We ran LC-ωPBE-D3(BJ)/SMD//B3LYP-D4 on the breaking of the Ge-Sn bond in a cluster model of GeSn, Ge(OH)3-SnH3, on reaction with F⁻ in the aqueous phase (with 3 extra explicit water molecules and 1 M etchant, via an associative route) (remark: this method missed its lab check) and found that its Gibbs energy barrier at 25 °C (largest rise from the reactants or any minimum reached first) is 120.0 kJ/mol and its log10 of the Eyring rate per bond in s⁻¹ (25 °C, 1 mol/L of etchant) is -8.2.
We ran ωB97M-V/SMD//B3LYP-D4 on Zr–O bond cleavage in Zr(OH)3-OZr(OH)3 (a cluster model of ZrO2) by H2SO4 in aqueous solution (1 M preassembled etchant plus 3 more explicit water molecules, initial binding of the incoming ligand at the metal, not the lowest channel identified) (remark: this method missed its lab check; the metal has fewer neighbors than in many solids, so may react far more easily than its film; the metal may hold too few waters; ωB97M-V's barriers on metals are below measured ones; forms with a further bridge, which can be much lower, were left out) and found that its Gibbs energy barrier at 25 °C (largest rise from the reactants or any minimum reached first) is 57.0 kJ/mol.
We ran ωB97M-V/SMD//B3LYP-D4 on the Ge–H bond-breaking reaction between the F⁻ anion and Ge(OH)3-H with water as solvent (explicit solvation by 3 further H2O, 1 mol dm⁻³ etchant, associative mechanism as an alternative to the lowest route found) (remark: this method missed its lab check; ωB97M-V's barriers for Ge and SiGe are far above those from measured etch rates) and found that its Gibbs energy barrier at 25 °C (largest rise from the reactants or any minimum reached first) is 160.3 kJ/mol.
We ran DLPNO-CCSD(T)/CBS//B3LYP-D4 plus ωB97M-V/SMD solvation on the aqueous B(OH)F-OSi(OH)3 + H2O reaction (B-O cleavage, borosilicate glass cluster model) (associative route in pure H₂O, 3 explicit waters in addition to the reactants) (remark: this method missed its lab check) and found that its Gibbs energy barrier at 25 °C (largest rise from the reactants or any minimum reached first) is 37.1 kJ/mol and its log10 of the Eyring rate per bond in s⁻¹ (25 °C, in pure water) is 6.3.
We ran PBE0-D3(BJ)/SMD//B3LYP-D4 on the aqueous cleavage of the Si-O bond of SiH(OH)2-OSiH3 (a cluster model of hydrogen silsesquioxane) by acid hydrolysis with H3O⁺ (with 3 extra explicit water molecules and 1 M etchant, via an associative route) (remark: this method missed its lab check; probably too high, as the hydronium must stay beside the bond) and found that its Gibbs energy barrier at 25 °C (largest rise from the reactants or any minimum reached first) is 84.1 kJ/mol and its log10 of the Eyring rate per bond in s⁻¹ (25 °C, 1 mol/L of etchant) is -1.9.
When the aqueous cleavage of the Si-O bond of Si(OH)3-OSi(OH)3 (a cluster model of SiO2) by water (helped by HF) (3 further explicit waters, etchant at 1 mol/L, an alternative to the lowest path found, associative path) is calculated with PBE0-D3(BJ)/SMD//B3LYP-D4 (remark: this method missed its lab check), the Gibbs energy barrier at 25 °C (largest rise from the reactants or any minimum reached first) is 85.4 kJ/mol.
We ran ωB97M-V/SMD//B3LYP-D4 on Ge-O bond breaking by HF2⁻(aq) in SiGe modeled as a GeH2(SiH3)-OH cluster (explicit solvation by 3 further H2O, 1 mol dm⁻³ etchant, associative mechanism as an alternative to the lowest route found) (remark: this method missed its lab check; rough, as a constrained structure stands in for a saddle) and found that its Gibbs energy barrier at 25 °C (largest rise from the reactants or any minimum reached first) is 55.5 kJ/mol.
We ran ωB97M-V/C-PCM//B3LYP-D4 on the aqueous cleavage of the In-N bond of In(OH)2(H2O)-NHIn(OH)2(H2O) (a cluster model of InN) by OH⁻ (3 further explicit waters, etchant at 1 mol/L, hydrolysis) (remark: this method missed its lab check; the metal has fewer neighbors than in many solids, so may react far more easily than its film; the metal may hold too few waters; ωB97M-V's barriers on metals are below measured ones; forms with a further bridge, which can be much lower, were left out) and found that its Gibbs energy barrier at 25 °C (largest rise from the reactants or any minimum reached first) is 50.7 kJ/mol and its log10 of the Eyring rate per bond in s⁻¹ (25 °C, 1 mol/L of etchant) is 3.9.
When the aqueous cleavage of the Ge-H bond of GeH2(GeH3)-H (a cluster model of germanium) by OH⁻ (3 further explicit waters, etchant at 1 mol/L, direct path with no adduct) is calculated with DLPNO-CCSD(T)/CBS//B3LYP-D4 plus ωB97M-V/SMD solvation (remark: this method missed its lab check; rough, as its top isn't a saddle; ωB97M-V's barriers for Ge and SiGe are far above those from measured etch rates), the Gibbs energy barrier at 25 °C (largest rise from the reactants or any minimum reached first) is 138.6 kJ/mol and the log10 of the Eyring rate per bond in s⁻¹ (25 °C, 1 mol/L of etchant) is -11.5.
When the aqueous cleavage of the Si-N bond of Si(OH)2-NH in the ring Si(OH)2NH(SiH2NH) (a cluster model of silicon nitride) by HF with H3O⁺ (3 further explicit waters, etchant at 1 mol/L, its parts already together, associative path) is calculated with ωB97M-V/SMD//B3LYP-D4 (remark: this method missed its lab check; ωB97M-V's Si-N barriers are far below those from measured etch rates), the Gibbs energy barrier at 25 °C (largest rise from the reactants or any minimum reached first, even off the path) is 9.1 kJ/mol and the log10 of the Eyring rate per bond in s⁻¹ (25 °C, 1 mol/L of preassociated etchant) is 11.2.
We ran ωB97M-V/SMD//B3LYP-D4 on the combined attack of HF and H3O⁺ on a NbO(OH)2-ONbO(OH)2 cluster representing Nb2O5 with Nb–O bond rupture in aqueous medium (3 further explicit waters, etchant at 1 mol/L, its parts already together, a second alternative to the lowest path found, a path on which the metal first binds the new group) (remark: this method missed its lab check; rough, as a constrained structure stands in for a saddle; the metal has fewer neighbors than in many solids, so may react far more easily than its film; the metal may hold too few waters; ωB97M-V's barriers on metals are below measured ones; forms with a further bridge, which can be much lower, were left out) and found that its Gibbs energy barrier at 25 °C (largest rise from the reactants or any minimum reached first) is 53.6 kJ/mol.
We ran ωB97M-V/SMD//B3LYP-D4 on the aqueous cleavage of the Si-O bond of Si(OH)3-OSO2OH (a cluster model of SiO2 in sulfuric acid) by water (3 further explicit waters, in pure water, associative path) (remark: this method missed its lab check) and found that its Gibbs energy barrier at 25 °C (largest rise from the reactants or any minimum reached first) is 37.5 kJ/mol and its log10 of the Eyring rate per bond in s⁻¹ (25 °C, in pure water) is 6.2.